First-principles data

formula  system  theory  remark  result
clean (0001) surface of cobalt  reaction Mo(NMe2)4 → C8H23MoN4* + H* (by C-H scission; Mo(NMe2)4 = tetrakis(dimethylamido)molybdenum), cell footprint 0.84 nm²  rev-vdW-DF2//r²SCAN+rVV10  not checked against measurements  reaction energy with the products still adsorbed and the surface annealed, referenced to the separated reactants -3.02 eV
amorphous Si:H at 10 at.% H concentration (cell composition H12Si108)  reaction Si-Si + H2 → Si-H + H-Si of one molecule with one Si-Si bond, attack on Si with 4 Si neighbours at one 2.34 Å bond chosen for a low-lying transition state, the departing Si having 4 Si neighbours at 93°, 104° and 139° to the bond  PBE0-D3(BJ) on r²SCAN+rVV10 geometries  a learned potential made the glass; the highest of 3 saddles  calculated transition-state band gap at Γ 1.79 eV
O-deficient site (V_O) with added H close to the a-HfO2/a-In3GaZn2O8 interface  at a depth of 0.0 Å in amorphous HfO2 from interface 2  HSE  one site in one model; shallow levels aren't counted; the passivant doesn't stay bonded at the defect; includes a wider rearrangement of the stack  charge state stable throughout the band gap of amorphous In3GaZn2O8 3 e
splitting of Si(GeH3)(OH)2-GeH3 (model cluster for SiGe) at its Si–Ge bond by aqueous HF with two etchant molecules taking part  microsolvated by 3 additional H2O, c(preassociated etchant) = 1 mol/L, associative path  ωB97M-V/SMD//B3LYP-D4  this method missed its lab check; ωB97M-V's barriers for Ge and SiGe are far above those from measured etch rates  ΔE‡_elec(gas) contribution to ΔG‡ (25 °C) 24.5 kJ/mol; contribution of implicit solvation to the free energy of activation at 25 °C -26.2 kJ/mol; ZPE correction to the activation free energy at 25 °C 8.5 kJ/mol; thermal enthalpy component of the free energy barrier at 25 °C -1.9 kJ/mol; −TΔ‡S (25 °C) 58.2 kJ/mol